With optB88-vdW//rev-vdW-DF2, we obtain for the reaction Al(CH₃)₃* → Al(CH₃)₂* + CH₃* on the Al/Co termination of CoAl(110) precovered by Cl at 6.6 per nm² (0.91 nm² of surface per periodic cell) (remark: the same calculation in rev-vdW-DF2 missed its lab check on clean surfaces' barriers; the saddle has no imaginary mode on a rigid slab; the layer rearranges into a higher form than its reference, and a lower one may exist; DFT didn't follow the whole path) an activation barrier from the adsorbed reactant of 0.44 eV and a reverse activation barrier from the separately adsorbed products of 0.95 eV.
With PBEsol ΔSCF on r2SCAN+rVV10 geometries, we obtain for a Cl atom (bonded to Mo, and to 2 Cu of the surface) of intact adsorbed MoO2Cl2 on bare Cu(100) (coverage 0.99 per nm²) (remark: not checked against measurements; at best metastable, as a reacted form is lower) a core-level Cl 2p3/2 binding-energy shift (relative to Cl bonded to Mo in gaseous MoO2Cl2, after adding the adsorbate-free surface's work function) of -3.41 eV.
With r2SCAN, we obtain for an O atom (bonded to 1 Ga and 3 Zn; 3.43 Å from the defect) at interstitial H (charge -1; as a hydroxyl; nearest metals Ga at 2.3 Å, Zn at 2.3 Å, Zn at 2.6 Å, Zn at 2.7 Å and Zn at 2.8 Å) in amorphous In-Ga-Zn oxide (In:Ga:Zn = 1:3:6) (remark: such values missed their lab check; a learned potential made the glass; metals trap two of the electrons, and in HSE06 such forms are almost never as stable as charge +1) a quadrupole coupling C_Q of ¹⁷O of 2.53 MHz and a field-gradient asymmetry η of 0.49.
With PW6B95-D3(BJ)//ωB97X-D3(BJ), we obtain for W(NH₂)F₅ + NH₃ → W(NH₂)₂F₄ + HF (gas-phase protonolysis) (remark: the same calculation in ωB97M-V missed its lab check on transition metals' reaction enthalpies) a reaction enthalpy at 298 K of 38.5 kJ/mol.
With r2SCAN, we obtain for GaP:Be (F-43m, [Be] = 1.5×10²¹ cm⁻³, 6.25% of the Ga sublattice) (periodic neutral impurities, r2SCAN lattice of the undoped host, spin-orbit coupling neglected) (remark: the same calculation in HSE06 missed its lab check) an optical effective mass of the holes of 0.493 m_e and a unscreened plasma energy of 2.08 eV.
With r2SCAN+rVV10, we obtain for the band of the Si-O stretch of OH bonded to Si (mixed with the motion of the slab's own bonds; the higher in wavenumber of 2 such; 2 modes per cell) at the reacting site after the step O-H* + Mo(NtBu)2(NMe2)2 → O-Mo(NtBu)2(NMe2)* + HNMe2 on (101)-oriented alpha-cristobalite SiO₂ with 4.9 Q3 Si-OH surface sites per nm² (cell covering 1.6 square nanometres) (remark: the product may have lower forms) a mean length of the stretching bonds of 1.619 Å, a Cartesian force constant between the bond's two atoms (along the bond) of 27.2 eV/Å² and a share of the named motion in the band of 75 %.
Calculations on Na on In's site in ZnInGaO4 [R3m] (ordered model, neutral) with r2SCAN yield a distance from Na to O (the 6th nearest O) of 2.42 Å and a stretching force constant between Na and O (the 6th nearest O) of 0.4 eV/Å².
Calculations on the Be_In–P_In pair in InP (charge +1, atom: In with 4 P at 2.54 to 2.68 Å, 4.2 Å from the defect) with HSE06 ΔSCF on r2SCAN geometries (remark: such values missed their lab check, which had only other elements; one k-point can split like atoms by about 0.3 eV) yield a core-level In 3d binding-energy shift (relative to the perfect crystal) of 0.42 eV.
Calculations on RhH(CO)₄* + H* → Rh(CO)₄* + H₂* on Rh(111) predosed to 9.9 H per nm² (1.01 nm² of surface per periodic cell) with rev-vdW-DF2 (remark: this method missed its lab check on clean surfaces' barriers; an adsorbed state may be short-lived; it may split as it lands; the path may rise further; only an estimate, as no saddle converged) yield an activation barrier from the separately adsorbed reactants of 0.62 eV.
Calculations on an O atom (bonded to 3 Ga; 1.54 Å from the defect) at interstitial H (charge -1; as a hydroxyl; nearest metals Ga at 2.3 Å, Ga at 2.6 Å, In at 2.6 Å, Ga at 2.7 Å and In at 2.7 Å) in amorphous In-Ga oxide (In:Ga = 1:1) with LAK on r2SCAN geometries (remark: such values missed their lab check; a learned potential made the glass; metals trap two of the electrons, and in HSE06 such forms are almost never as stable as charge +1; includes a lasting rearrangement of the glass) yield a quadrupole coupling C_Q of ¹⁷O of 4.37 MHz.
Calculations on In on Sn's site next to In on Sn's site in rutile SnO2 [P42/mnm] (charge 0, spin 1, about Cs symmetry) with PBEsol on HSE06 geometries (remark: not a gapped ground state in this method) yield a net spin on all the In atoms of -0.01 electrons, a net spin on all the O atoms of 2.05 electrons and a net spin on all the Sn atoms of -0.04 electrons.
With r2SCAN on HSE06 geometries, we obtain for Ca on Al's site next to Hf on Al's site in alpha-Al2O3 [R-3c] (charge -1, spin 1/2, about C3 symmetry, nucleus: Al with 6 O at 1.81 to 2.01 Å, 2.9 Å from the atom with the most spin, mean of 3 alike) (remark: the isotropic part lacks core polarization) an isotropic ²⁷Al hyperfine coupling a of 10.8 MHz and an axial ²⁷Al hyperfine coupling b (A∥ = a + 2b) of 0.45 MHz.